[HSE06] rhombohedral Y2PtTe (yttrium platinum telluride) in R3m, no. 160, (11-20) surface plane, 10.3 Å thick film: calculated VBM–CBM gap = 0.00 eV
[PBEsol+DMFT] LaRhAl5 in P4/mmm: long-time d-shell moment in the paramagnet (maximum over sites) = 0.000 Bohr magnetons, largest instantaneous d-shell magnetic moment = 1.107 Bohr magnetons